Computed values

Crystal, Case, Functional, Remark, Result
a W vacancy near the interface of amorphous HfO2 on monolayer WSe2, "3.2 Å into the monolayer WSe2 from interface 1, at a site bonded to 6 Se", HSE06+D3(BJ), one site in one model; the carrier is trapped on other atoms nearby; this method missed its lab check, transition level above valence band of monolayer WSe2 (-1/-2) 0.82 eV; transition level below conduction band of monolayer WSe2 (-1/-2) 0.92 eV; transition level above valence band of amorphous HfO2 (-1/-2) 3.18 eV; transition level below conduction band of amorphous HfO2 (-1/-2) 2.38 eV
an O vacancy near the interface of amorphous Al2O3 on monolayer WSe2, "5.8 Å into the amorphous Al2O3 from interface 1, at a site bonded to 4 Al", HISS, one site in one model; one charge is only metastable; an unsure charge correction; a lower structure may be missing; the same calculation in HSE06 missed its lab check, transition level above valence band of monolayer WSe2 (+2/+1) 2.94 eV; transition level above valence band of monolayer WSe2 (+2/0) 2.22 eV